Computed values

[rMS-RPBEl] Sc5SbTe5 (space group P-1), neutral tellurium vacancy defect (site 2 of 3), 33-atom cell: density of states within about 0.4 eV of the Fermi energy = 0.452 states/eV per atom
[SevenNet-l3i5 (machine-learned potential)] HfZrC (space group P3m1), (11-20) surface, 4.9 Å film: specific surface energy = 1.94 J/m²
[r2SCAN meta-GGA] Ce4Cu3PtIn2 (space group Amm2): D_calc = 8.756 g/cm³, mean NN distance = 2.807 Å, unit cell dimension a = 3.776 Å, b = 10.86 Å, lattice parameter c = 10.88 Å, average nearest-neighbor distance around Pt (CN = 9) = 2.953 Å
[SCAN+rVV10] HgTlCl, (100) film, about 9 Å thick (on the ordered crystal's own axes), with I for the outermost Cl: calculated smallest direct gap = 1.811 eV
[r2SCAN meta-GGA] Si2GeSn (space group Fmm2): unit cell dimension a = 4.055 Å, b = 9.710 Å, lattice parameter c = 10.33 Å, D_calc = 4.041 g/cm³, mean NN distance = 2.450 Å, minimum interatomic distance excluding H atoms = 2.391 Å
[PET-MAD-S 1.6 (machine-learned potential)] PtAgBi6 (space group R-3) (remark: doubtful: it relaxed to a cell whose proportions differ from the given one's by over 8%): ΔHf = 0.02 eV per atom
[HISS] Zn7Al (space group C2/m): density of states within about 0.4 eV of the Fermi energy = 0.275 states/eV per atom
[SevenNet-0 (machine-learned potential)] Ca2AgCu3Sn4 (space group C222), yttrium incorporated on the calcium sublattice, 1 in 6: substitution energy = -0.25 eV
[DFT (PBEsol)] Ti3MoC3 (space group Cmcm), (001) facet, 4.3 Å film: work function φ = 3.99 eV
[HSE06 hybrid DFT] CaPtO3 (space group P6_322): D_calc = 6.833 g/cm³, mean NN distance = 2.092 Å, unit cell dimension a = 5.396 Å, lattice parameter c = 5.459 Å, average nearest-neighbor distance around Pt (CN = 6) = 2.015 Å
[HSE06 hybrid DFT] BaSr2CaTe4 (space group P2/m), chlorine incorporated on the tellurium sublattice (next to 2 Ba, 1 Ca and 3 Sr), 1 in 16: calculated HOMO-LUMO gap = 0.000 eV
[DFT (PBEsol)] MgIr2 (space group P63/mmc), (10-10) surface, 4.5 Å film: density of states within about 0.2 eV of the Fermi energy = 0.751 states/eV per atom
[r2SCAN meta-GGA] Ru3Ir3Co (space group R3m), (11-20) facet, 6.7 Å film (remark: doubtful): specific surface energy = 2.97 J/m²
[HSE06 hybrid DFT] Sc9ZrAl2 (space group P4/mmm), In substituting for Al, 1 in 4: substitution energy = -0.32 eV
[r2SCAN+D3(BJ)] Bi2SSeI2 (space group Pm), freestanding sheet, 3 layers: CBM effective mass = 0.26 m_0
[r2SCAN+D3(BJ)] ZnC (space group P-3m1), neutral zinc vacancy defect, 36-atom cell, C-rich (remark: doubtful): E_form = 0.98 eV